Formula  Space group  System  Theory  Remark  Result
Si (110)  Ia-3  film thickness: 4.7 Å, termination: H  PET-OMat-S (machine-learned potential)  -  surface energy relative to the bulk and H2 molecules -0.011 J/m²
BaWO<sub>4</sub>  C2/c  Cl at the O position (ClO), 1 out of 16  rSCAN  doubtful: it includes the strain energy of another functional's geometry  substitution energy 3.12 eV